Ga8TeSe4S3 [P3m1], at 2 GPa by r²SCAN+D3(BJ) → calculated minimum vertical band gap 0.767 eV
BaSeCl [No. 12] by HSE06 → calculated minimum vertical band gap 2.960 eV, reciprocal of the direction-averaged inverse hole effective mass 2.343 m_e